Calculations on Ga3Y2 (space group Cmcm) with r2SCAN yield a calculated energy band gap of 0.00 eV.
With HSE06, we obtain for VMgO3 (space group Cmcm) a calculated energy band gap of 4.03 eV.
With r2SCAN, we obtain for GaIr3Sc3Ge2 (space group P-62m) a calculated energy band gap of 0.00 eV.
With evGW0, we obtain for Al2Si2O7 (space group C2/c) a calculated energy band gap of 9.21 eV.
Calculations on Bi2Cd (space group I4122) with HSE06 yield a calculated energy band gap of 0.00 eV.
Calculations on CuMgGaSe3 (space group Cm) with HSE06 yield a calculated energy band gap of 1.39 eV.
With r2SCAN, we obtain for InTiPd2 (space group Fm-3m) a calculated energy band gap of 0.00 eV.
Calculations on KNa3Hf2O6 (space group P63/mcm) with r2SCAN yield a calculated energy band gap of 4.40 eV.